When randomly distributed In_Si substitutional defects in CoSi2 (space group Fm-3m, #225) (2.9 defects per 100 lattice sites, i.e. 4% of the Si sublattice) is calculated with PBEsol, the density of states at the Fermi level is 0.37 states/(eV atom).
We ran LDA on PBEsol geometries on randomly distributed Hf_Al substitutional defects in CuAl2 (space group I4/mcm, #140) (2.9 defects per 100 lattice sites, i.e. 4% of the Al sublattice) (remark: many defects may have changed form on relaxing) and found that its density of states at the Fermi level is 0.34 states/(eV atom).
We ran RPBE on rescaled PBEsol geometries on a suspended (111)-oriented film, 0.8 nm in thickness, of Ni (space group Fm-3m, #225) (4-layer slab) and found that its density of states at the Fermi level is 1.67 states/(eV atom).
We ran PBEsol on randomly distributed Ga_Al substitutional defects in Al3Sc (space group Pm-3m, #221) (5.8 defects per 100 lattice sites, i.e. 8% of the Al sublattice) and found that its density of states at the Fermi level is 0.33 states/(eV atom).
We ran PBEsol on rescaled r2SCAN geometries on a free-standing 3 nm thick (010) film of NiSi (space group Pnma) (18 atomic layers, with 3.5 H atoms/nm² adsorbed in an ordered layer on the top face) and found that its density of states at the Fermi level (per atom of the conductor) is 0.278 states/(eV atom).
We ran PBEsol + non-self-consistent spin-orbit coupling on rescaled r2SCAN geometries on a suspended (112)-oriented film, 0.7 nm in thickness, of Al3Hf (space group I4/mmm, #139) (D0₂₂ structure, 3 atomic layers) and found that its density of states at the Fermi level is 0.689 states/(eV atom).
We ran PBEsol on rescaled r2SCAN geometries on a free-standing 0.64 nm diameter [001] nanowire of Ta2Si (space group I4/mcm) (10 atoms per repeat, as Ta6Si4) (remark: functionals differ widely on its moments) and found that its density of states at the Fermi level (broadened, with the Fermi level inside its gap) is 0.189 states/(eV atom).
We ran r2SCAN on rescaled PBEsol geometries on a free-standing 2.11 nm diameter [100] nanowire of CoAl (space group Pm-3m) (88 atoms per repeat, as Al44Co44) (remark: another spin state competes) and found that its density of states at the Fermi level is 0.286 states/(eV atom).
When randomly placed Zr vacancies in Zr3Al (space group Pm-3m) (5.8 per 100 lattice sites, or 8% of the Zr sites) is calculated with PBEsol, the density of states at the Fermi level is 0.81 states/(eV atom).
When a suspended (110)-oriented film, 0.64 nm in thickness, of AuAl2 (space group Fm-3m, #225) (3-layer slab) is calculated with r2SCAN, the density of states at the Fermi level is 0.400 states/(eV atom).
When randomly distributed Ru_Rh substitutional defects in Rh (space group Fm-3m, #225) (defect-to-lattice-site ratio 5.8:100) is calculated with r2SCAN on PBEsol geometries, the density of states at the Fermi level is 1.1 states/(eV atom).
We ran PBEsol on rescaled r2SCAN geometries on a free-standing [100] nanowire (d = 0.99 nm) of TaN (space group Fm-3m, #225) (32-atom Ta16N16 repeat unit) (remark: functionals differ widely on its moments) and found that its density of states at the Fermi level is 0.877 states/(eV atom).
We ran r2SCAN on a suspended (110)-oriented film, 0.84 nm in thickness, of ZrSi2 (space group Cmcm, #63) (14 atomic planes thick, silicon outermost on each side, initially 0.37 Å from the silicon plane beneath) and found that its density of states at the Fermi level is 0.356 states/(eV atom).
When randomly distributed Re_Mo substitutional defects in Mo (space group Im-3m, #229) (defect-to-lattice-site ratio 6.0:100) is calculated with LDA on PBEsol geometries, the density of states at the Fermi level is 0.67 states/(eV atom).
When chemical (antisite) disorder in CoSi (space group P2_13, #198) (long-range order parameter S = 0.75 (S = 1 fully ordered, S = 0 fully random), ferromagnetic starting moments) is calculated with LDA on PBEsol geometries, the density of states at the Fermi level is 0.56 states/(eV atom) and the energy above the perfect crystal is 0.257 eV/atom.
When F atoms dispersed at random in the lattice interstices of Nb (space group Im-3m, #229) (defect-to-lattice-site ratio 6.0:100) is calculated with r2SCAN on PBEsol geometries, the density of states at the Fermi level is 1.0 states/(eV atom).
We ran r2SCAN on PBEsol geometries on randomly distributed Si_Al substitutional defects in RuAl (space group Pm-3m, #221) (11.8 defects per 100 lattice sites, i.e. 24% of the Al sublattice) and found that its density of states at the Fermi level is 0.67 states/(eV atom).
When a suspended (0001)-oriented film, 0.65 nm in thickness, of Os (space group P6_3/mmc, #194) (3 atomic planes, ordered array of 7.7 O adatoms per nm² on the upper surface) is calculated with PBEsol + non-self-consistent spin-orbit coupling on rescaled r2SCAN geometries, the density of states at the Fermi level (per atom of the conductor) is 0.820 states/(eV atom).
When randomly distributed Si_Al substitutional defects in RhAl (space group Pm-3m, #221) (6.1 defects per 100 lattice sites, i.e. 12% of the Al sublattice) is calculated with PBEsol, the density of states at the Fermi level is 0.48 states/(eV atom).
When a free-standing [0001] nanowire (d = 0.43 nm) of Cu2Al3 (space group P-3m1, #164) (5-atom Al3Cu2 repeat unit) is calculated with RPBE on rescaled r2SCAN geometries, the density of states at the Fermi level is 0.743 states/(eV atom).
When a suspended (11-20)-oriented film, 0.42 nm in thickness, of Pd2Al3 (space group P-3m1, #164) (2-layer slab) is calculated with PBEsol on rescaled r2SCAN geometries, the density of states at the Fermi level is 0.750 states/(eV atom).
We ran RPBE on rescaled r2SCAN geometries on a free-standing 0.49 nm thick (0001) film of Ta2N (space group P-3m1) (3 atomic layers, both faces Ta-terminated and cut 1.26 Å above the next N layer) and found that its density of states at the Fermi level is 0.500 states/(eV atom).
When a suspended (10-10)-oriented film, 1.17 nm in thickness, of Ru (space group P6_3/mmc, #194) (10-layer slab, Ru-terminated on both sides with an as-cut outer interlayer spacing of 0.78 Å, ordered Cl adlayer on the top surface at 8.7 atoms/nm²) is calculated with PBEsol on rescaled r2SCAN geometries (remark: functionals differ widely on its moments), the density of states at the Fermi level (per atom of the conductor) is 1.21 states/(eV atom).
When a free-standing [100] nanowire (d = 1.01 nm) of TiAl (space group P4/mmm, #123) (hkl referred to the four-atom cell, 20 atoms/period (Al10Ti10)) is calculated with RPBE on rescaled r2SCAN geometries, the density of states at the Fermi level is 1.04 states/(eV atom).
When randomly distributed W_Ni substitutional defects in NiSi2 (space group Fm-3m, #225) (2.9 defects per 100 lattice sites, i.e. 9% of the Ni sublattice) is calculated with r2SCAN on PBEsol geometries, the density of states at the Fermi level is 0.25 states/(eV atom).
When bromine atoms randomly occupying tungsten lattice sites in W (space group Im-3m, cubic) (N_defects/N_sites = 3.0/100) is calculated with LDA on PBEsol geometries, the density of states at the Fermi level is 0.44 states/(eV atom).
When randomly distributed Mg_Al substitutional defects in Al (space group Fm-3m, #225) (defect-to-lattice-site ratio 25.0:100) is calculated with PBEsol, the density of states at the Fermi level is 0.41 states/(eV atom).
When amorphous Ni45Al30N25 (a-Ni45Al30N25) (melt-and-quench model, FM starting guess for the moments) is calculated with PBEsol (remark: its elements have begun to separate, so it may depend on the cell's size; a learned potential made the glass), the density of states at the Fermi level is 0.52 states/(eV atom).
When randomly distributed Hf_Ti substitutional defects in TiSi2 (space group Fddd, #70) (24.8 defects per 100 lattice sites, i.e. 74% of the Ti sublattice) is calculated with LDA on PBEsol geometries, the density of states at the Fermi level is 0.34 states/(eV atom).
When a suspended (100)-oriented film, 1.5 nm in thickness, of Nb3Al (space group Pm-3n, #223) (11 atomic planes, Al/Nb termination top and bottom) is calculated with r2SCAN (remark: magnetic here, unlike the bulk, perhaps spuriously; functionals differ widely on its moments), the density of states at the Fermi level is 1.18 states/(eV atom).
When amorphous Ni5Al3 (a-Ni5Al3) (melt-and-quench model, FM starting guess for the moments) is calculated with LDA on PBEsol geometries (remark: a learned potential made the glass), the density of states at the Fermi level is 0.59 states/(eV atom) and the energy above the Cmmm crystal is 0.177 eV/atom.
When a suspended (110)-oriented film, 2.29 nm in thickness, of PtAl2 (space group Fm-3m, #225) (11-layer slab) is calculated with r2SCAN, the density of states at the Fermi level is 0.394 states/(eV atom).